Computed values

formula & system & functional & result \\
\hline
gas-phase reaction YCp3(NH2Me) → YCp3 + MeNH2 & - & PBE0-D3(BJ) & Y-L bond length in the reactant (L = leaving ligand, bound through N) 2.524 Å; total Mayer-Wiberg bond order to the leaving ligand 0.35; relaxed bond stiffness (inverse compliance) of the bond being cleaved 66 N/m; Bader charge of the leaving ligand in the reactant 0.04 e; electronic bond dissociation energy without fragment relaxation 105 kJ/mol \\
the gas-phase reaction YCl2(NEtMe) → YCl2 + NEtMe & - & PBE0-D3(BJ) & Y-L bond length in the reactant (L = leaving ligand, bound through N) 2.100 Å; total Mayer-Wiberg bond order to the leaving ligand 1.00; relaxed bond stiffness (inverse compliance) of the bond being cleaved 260 N/m; Bader charge of the leaving ligand in the reactant -0.61 e; electronic bond dissociation energy without fragment relaxation 369 kJ/mol \\
the gas-phase reaction Y(iPr-fmd)3 → Y(iPr-fmd)2 + iPr-fmd & iPr-fmd: N,N'-diisopropylformamidinato & PBE0-D3(BJ) & Y-L bond length in the reactant (L = leaving ligand, bound through N) 2.355 Å; total Mayer-Wiberg bond order to the leaving ligand 0.85; Bader charge of the leaving ligand in the reactant -0.75 e; electronic bond dissociation energy without fragment relaxation 522 kJ/mol \\